[DFT-HSE06] bixbyite-type Tm₂S₃ (remark: 4f levels left out): computed band gap = 3.19 eV; vs experiment: Tm2S3 (cubic): band gap = 2.43 eV